formula & space group & case & theory & remark & result \\
\hline
rhombohedral bismuth & No. 166 & (112̄0) slab, 11.5 Å thick & DFT (PBEsol) & doubtful & DOS within ~0.2 eV of EF 0.127 states/eV per atom \\
Janus PtSSe & P3m1 & - & rev-vdW-DF2 & doubtful & DOS within ~0.2 eV of EF 0.149 states/eV per atom \\
SnGe & F-43m & - & DFT (r2SCAN) & doubtful & DOS within ~0.2 eV of EF 0.026 states/eV per atom \\
monoclinic Se₄SnZr & No. 10 & atomically thin sheet, 2 monolayers & DFT-LDA & - & DOS within ~0.2 eV of EF 0.252 states/eV per atom \\
tetragonal GeSiW & No. 107 & - & DFT (PBEsol) & - & DOS within ~0.2 eV of EF 0.160 states/eV per atom; mean Fermi velocity ⟨vF⟩ 4.934 10⁵ m/s \\
delta-tungsten mononitride & - & (112̄0) slab, 7.1 Å thick & DFT (PBEsol) & - & DOS within ~0.2 eV of EF 0.625 states/eV per atom \\
LaAgAl3 & I4mm & (100) surface, 8.7 Å film & DFT (PBE) & - & DOS within ~0.2 eV of EF 0.627 states/eV per atom \\
orthorhombic ordered Ta₀.₇₅Nb₀.₂₅ & No. 65 & - & DFT (PBEsol) & - & DOS within ~0.2 eV of EF 1.439 states/eV per atom; mean Fermi velocity ⟨vF⟩ 4.479 10⁵ m/s \\
Au & - & (111) film, about 7 Å thick & MS2 & - & DOS within ~0.2 eV of EF 0.314 states/eV per atom \\
h-Al₂Ti & - & - & r2SCAN+D3(BJ)-ATM & - & DOS within ~0.2 eV of EF 0.390 states/eV per atom \\
monoclinic C₂FeN₂S₂ & No. 12 & atomically thin sheet, 2 monolayers & rev-vdW-DF2 & - & DOS within ~0.2 eV of EF 0.449 states/eV per atom; near-EF spin polarization -86.59 %; maximum atom-resolved spin moment 3.373 μ_B \\
trigonal CGeSi₂ & No. 156 & - & DFT (PBEsol) & - & DOS within ~0.2 eV of EF 0.252 states/eV per atom; mean Fermi velocity ⟨vF⟩ 5.413 10⁵ m/s \\
tetragonal CaGe₂Pd₂ & No. 139 & - & MS2 & - & DOS within ~0.2 eV of EF 0.502 states/eV per atom \\
CoPtNi & P3m1 & - & DFT (PBEsol) & - & DOS within ~0.2 eV of EF 1.137 states/eV per atom; mean Fermi velocity ⟨vF⟩ 3.369 10⁵ m/s; near-EF spin polarization -69.83 %; maximum atom-resolved spin moment 1.884 μ_B; GH 115.6 GPa; E_Hill 300.1 GPa \\
B2 CuPd & - & - & DFT (PBE) & doubtful & DOS within ~0.2 eV of EF 0.624 states/eV per atom \\
orthorhombic H₄MnNa & No. 65 & (010) slab, 10.2 Å thick & DFT (PBEsol) & - & DOS within ~0.2 eV of EF 0.224 states/eV per atom; near-EF spin polarization -72.54 %; maximum atom-resolved spin moment 2.817 μ_B \\